First-principles data

vdW-DF2 gives NH2(ads) on clean Ru(10-10) (coverage 1.09 per nm², intact) a shortest N-Ru bond length between adsorbate and surface of 2.15 Å.